First-principles data

Formula  Symmetry  Case  Method  Remark  Result
NH2/NH-terminated β-Si3N4(0001) (6.0 and 6.0 nm⁻², respectively)  -  reaction Ga-N-H* + AlCl3 → Ga-N-AlCl2* + HCl (next cycle's ligand exchange; following N-H* + GaMe3 → N-GaMe2* + CH4 and then N-GaMe2* + NH3 → N-GaMe(NH2)* + CH4 and then N-GaMe(NH2)* + NH3 → N-Ga(NH2)2* + CH4; the grafted Ga is bonded to one N and one NH2 of the surface), 1.50 nm² cell  HSE06-D3(BJ)//r2SCAN+rVV10  not checked against measurements; other bonds change too  energy of reaction ΔE_r (reactants and products both separated) -0.81 eV; reaction energy from isolated reactants to adsorbed products (before desorption) -2.70 eV; desorption energy E_des of the gaseous product 1.90 eV
Si2H6/N(CH3)2-covered tetragonal WSi2(112) (Si-terminated, 4.0 N(CH3)2/nm²)  -  1.24 nm² cell  r2SCAN+rVV10//rev-vdW-DF2  the same calculation in rev-vdW-DF2 missed its lab check on clean surfaces  adsorption energy E_ads (negative = bound) -0.35 eV; ΔE_ads relative to the clean surface (positive = weaker adsorption) 0.03 eV
pristine Pd(111)  -  surface Pd atom (bonded to 9 Pd, and to Mg of the adsorbate; level with the adsorbate-free surface's top heavy atom; one of 3 alike) beside reacted MgCp2 (split into C5H5Mg (on Pd) and C5H5 (on Pd)), coverage 0.95 per nm²  RPBE ΔSCF on r2SCAN+rVV10 geometries  its lab check passed, but had no case like this; other products may be lower  E_B(Pd 3d5/2) (E_F = 0, calibrated to one experimental line) 335.10 eV; Pd 3d5/2 CLS relative to the substrate component 0.02 eV
amorphous In-Ga-Zn oxide (In:Ga:Zn = 3:1:1)  -  O atom (bonded to 2 In and 1 Zn; 2.35 Å from the defect) at an O vacancy holding one H (charge -1; as H on metal; the missing O was bonded to 2 In and 2 Zn; nearest metals Zn at 1.7 Å, In at 2.2 Å, Zn at 2.3 Å, In at 2.6 Å and Zn at 3.7 Å)  r2SCAN meta-GGA  such values missed their lab check; a learned potential made the glass; it may ionize in a larger cell; metals trap two of the electrons, and in HSE06 such forms are almost never as stable as charge +1  ¹⁷O C_Q 5.38 MHz; quadrupolar asymmetry 0.40
3-atom Ti cluster on clean W2N(001) in the tetragonal β-Mo2N structure type  -  lowest form found, unreacted with the surface  r2SCAN+rVV10  this method missed its lab check; the intact adatom is only metastable; rests on an intact structure that is metastable against reacting with the surface; the program warned about an electronic state; the slab's magnetism may be an artefact; the surface is metastable, as it has a lower form  island binding energy per atom with respect to well-separated adatoms (> 0 if bound) 0.19 eV; ΔE for detaching one adatom to infinite separation on the surface 0.40 eV
ordered Hf0.5Zr0.5O2  No. 7  H interstitial neighboring C substituting for O (H_i–C_O), on the O site with 2 Hf + 1 Zr neighbours at a mean 2.11 Å, net spin 1 μB at charge +2 and 0 μB at charge +1, in a metastable form at charge +1  DD-r2SCAN  it has rearranged away from the named sites; one charge is never the lowest (negative U); such values missed their lab check  PL band width W(0 K) for electron capture by the +2 state 0.56 eV
pristine Cu(110)  -  ordered monolayer of the phosphonic acid C12H27O3P (R-PO(OH)2 → RPO3H* + ½ H2, R = dodecyl), 3.72 molecules per nm², 1 per cell  BEEF-vdW on rev-vdW-DF2 geometries  this kind of calculation missed its lab check; such changes were mostly too negative; a thicker slab binds a little more weakly  work function difference (coated minus uncoated) -0.55 eV
ligand exchange [Sn(C2H4NO2)(OH)3(H2O)] + C2H5NO2 → [Sn(C2H4NO2)2(OH)2] + 2 H2O in water  -  ligand, in any protonation state: glycinate  r2SCAN-D4/SMD//B3LYP-D4 with no outer waters  not checked against measurements, and ωB97M-V/SMD's mean absolute error on binding constants is 9.3 log units  log K at 25 °C 5.9
bare germanium (001) surface with a 2×1 reconstruction  -  band of the bend of GeH bonded to three Ge (2 modes per cell) at the reacting site after the step SiH3CH3(g) → SiH2CH3* + H* (at the two atoms of one dimer (bare Ge and bare Ge)), 2.6 nm² cell  r2SCAN+rVV10  not checked against measurements; the product may have lower forms  infrared band strength per cell for out-of-plane polarisation 0.4 km/mol
wurtzite GaN  P63mc  interstitial Mo, charge +3, spin 3/2, about Cs symmetry, nucleus: Ga with 4 N at 1.91 to 2.02 Å, 2.81 Å from the atom with the most spin  DD-PBE0 on HSE06 geometries  the isotropic part lacks core polarization  isotropic hf interaction constant a of ⁶⁹Ga 8.61 MHz; ⁶⁹Ga anisotropic hyperfine parameter b (A∥ = a + 2b) -0.40 MHz
H3PO4-assisted hydrolysis of the Ge–Si bond in the SiGe cluster model GeH2(OH)-SiH3 in aqueous solution  -  3 further explicit waters, etchant at 1 mol/L, an alternative to the lowest path found, direct path with no adduct  ωB97M-V/SMD//B3LYP-D4  this method missed its lab check; ωB97M-V's barriers for Ge and SiGe are far above those from measured etch rates  Δ‡G at 25 °C (greatest increase from the reactants or any preceding local minimum) 181.1 kJ/mol
anatase (TiO2)  -  N substituting for O neighboring N substituting for O (N_O–N_O), charge -1, spin 1/2, about C1 symmetry, nucleus: N with 3 Ti at 1.96 to 2.05 Å, part of the defect and with the most spin  HSE06 hybrid DFT  this charge is never the stable one  ¹⁴N isotropic hyperfine coupling constant 19.9 MHz; nitrogen-14 anisotropic hyperfine parameter (A∥ − a)/2 33.9 MHz; ¹⁴N quadrupole coupling constant e²qQ/h 5.62 MHz; η_EFG 0.02; Voronoi atomic spin population ρ 0.781 electrons; local s-channel spin population (PAW-sphere projection) 0.017 electrons
bare Ti(0001)  -  Cl atom (in Cl4Mo; bonded to Mo, and to 2 Ti of the surface) of the adsorbed product of the step MoCl5 → MoCl4* + Cl*, coverage 0.84 per nm²  RPBE ΔSCF on r2SCAN+rVV10 geometries  its lab check passed, but had no case like this; the product may have lower forms  E_B(Cl 2p3/2) (E_F = 0, calibrated to one experimental line) 199.72 eV
free-standing (101)-oriented anatase TiO2 film (I41/amd, 6 cation layers thick)  -  2×1 cell, bare, doped with 1 Zr for Ti per 39 Å² cell, dopants in the middle layers  LDA on r2SCAN+rVV10 geometries  not checked against measurements  solution energy (taking up monoclinic ZrO2 and giving off rutile TiO2) 0.583 eV per Zr; doping-induced change in vacuum-level offset (absolute value) 0.07 eV
Ir(Me-amd)(CO)2 adsorbed on Ir(111) precovered with 6.2 CH3 per nm²  -  1.61 nm² cell, Me-amd: N,N'-dimethylacetamidinate  rev-vdW-DF2  -  net QTAIM charge on the adsorbate 0.02 e; adsorption-induced work function change -0.65 eV; highest harmonic wavenumber of the adsorbate 3049 1/cm
As_Al near the Al2O3/In0.5Ga0.5As(001) heterointerface on the cation-terminated face  -  5.8 Å into the amorphous Al2O3 from interface 1, the upper cation-terminated (001) face of In0.5Ga0.5As against Al2O3, at a site bonded to 5 O  HSE06 hybrid DFT  one site in one model; one charge is only metastable; includes a wider rearrangement of the stack; not converged with the cell's size; this method missed its lab check  thermodynamic charge transition level ε(+2/0) referenced to the In0.5Ga0.5As valence band maximum -0.33 eV; trap depth below the In0.5Ga0.5As conduction band edge, +2/0 transition 0.85 eV; (+2/0) charge transition level above the VBM of amorphous Al2O3 1.78 eV; (+2/0) charge transition level below the CBM of amorphous Al2O3 3.66 eV; thermodynamic charge transition level ε(+1/0) referenced to the In0.5Ga0.5As valence band maximum -1.43 eV; trap depth below the In0.5Ga0.5As conduction band edge, +1/0 transition 1.95 eV
gas-phase protonolysis MoO2F2 + HN(CH3)2 → MoO2(N(CH3)2)F + HF  -  -  transition-state theory with Eckart tunneling on ωB97M-V//ωB97X-D3(BJ)  this method missed its lab check on rates  common logarithm of the high-pressure limiting rate coefficient in cm³ molecule⁻¹ s⁻¹ at 100 °C -18.5; common logarithm of the high-pressure limiting rate coefficient in cm³ molecule⁻¹ s⁻¹ at 200 °C -17.7; common logarithm of the high-pressure limiting rate coefficient in cm³ molecule⁻¹ s⁻¹ at 300 °C -17.1; common logarithm of the high-pressure limiting rate coefficient in cm³ molecule⁻¹ s⁻¹ at 400 °C -16.7
a regular Si-O bond near the interface of monoclinic HfO2(001) on amorphous SiO2  -  0.6 Å into the amorphous SiO2 from interface 1, total charge 0, reaction: Si-O + a free H atom → Si• + H-O  HSE06 hybrid DFT  one path at one site in one model; the bonds that change differ from those named; the path may cross electronic states; not checked against measurements  transition-state energy with respect to the separated neutral site and free H atom 0.60 eV
free sheet of graphene  -  one impact of a neutral 50 eV Ar atom, incident along the normal, on a line that passes 1.10 Å from C at the top and 1.11 Å from C at the top, slab at 0 K, at the moment of the greatest force on the projectile  r2SCAN+rVV10 on r2SCAN geometries  not checked against measurements; one trajectory, not a mean  potential energy relative to the slab at rest and the projectile at infinity 20.74 eV
In-site P near the Al2O3/InP(001) interface with indium-terminated InP  -  0.9 Å into the InP from interface 1, the upper cation-terminated (001) face of InP against Al2O3, at a site bonded to 2 O + 2 P  r2SCAN meta-GGA  one site in one model; includes a wider rearrangement of the stack; a charge may be bound only by the small cell; the same calculation in HSE06 missed its lab check  effective correlation energy U for defect charge q = +1 -0.60 eV
In-Ga-Zn oxide (amorphous, 3:1:2 metal atomic ratio)  -  O atom (neighbours Ga at 1.90 Å (which has 4 O), Zn at 1.98 Å (4 O), In at 2.13 Å (5 O); 1.72 Å from the defect) at an O vacancy (charge +2; the missing O was bonded to 3 In and 1 Ga; nearest metals Ga at 2.2 Å, In at 2.3 Å, In at 2.4 Å, In at 2.5 Å and Zn at 3.2 Å), 1 eV broadening, energy scale calibrated to ZnO's measured peak  r2SCAN with a full core hole  not checked against measurements; a learned potential made the glass  O K-edge absorption intensity at the top of peak 1 of 4 (as a cross section) 1.51 Mb; peak absorption cross section at the oxygen K edge (2nd peak out of 4) 0.55 Mb; σ_peak (O K-edge XAS, peak 3 of 4) 0.54 Mb; O K-edge absorption cross section at the 4th of 4 peaks 0.36 Mb
Si DB backed by three O atoms near the Si0.5Ge0.5(001)/SiO2 interface, Si0.5Ge0.5 strained to Si  -  3.6 Å into the amorphous SiO2 from interface 2, total charge 0, reaction: Si-Cl + H2O → Si-OH + HCl  r2SCAN + harmonic transition-state theory  one path at one site in one model; the reactants have a lower arrangement; only H's modes are counted, with one too many at the saddle; no tunnelling; not checked against measurements  k_H/k_D for the forward reaction at 125 °C 1.1; k_H/k_D for the forward reaction at 400 °C 1.0
4H-SiC  P63mc  N on C's site next to P on C's site, in its lowest form at each charge  DD-r2SCAN  the pair may not be bound; not checked against measurements  relaxation volume ΔV_rel of the +2 charge state, Fermi energy at the valence band edge 8.9 Å3; relaxation volume for q = +2, E_F at the CBM 9.9 Å3; change in formation energy per unit tensile biaxial strain in the (001) plane for charge state +2 with the Fermi level at the valence band maximum -313 meV/%; dE_f/dε (uniaxial stress ∥ [100], tensile ε > 0, q = +2, E_F = E_VBM) -125 meV/%
gaseous La(OAc)3  -  name: tris(acetato)lanthanum  B2GP-PLYP-D3(BJ)//ωB97X-D3(BJ)  not checked against measurements; the ion is at best metastable  adiabatic electron affinity EA_ad -0.09 eV; negative-ion vertical detachment energy 0.62 eV